Computed values

Q: What does r2SCAN+rVV10 with HSE06 band edges give for Cl on O's site in V2O5 (C2/m) (site 4i at 0.15 0 0.48) (remark: further charges may be stable)?
A: The zero phonon line (hole capture at charge 0) is 2.67 eV, the relaxation energy (hole capture at charge 0) is 0.37 eV, the mean phonon energy (hole capture at charge 0) is 89 meV, the lower bound on the Huang Rhys factor (hole capture at charge 0) is 4.1, the classical barrier to nonradiative capture (hole capture at charge 0) is 3.63 eV and the emission peak if radiative (hole capture at charge 0) is 2.30 eV.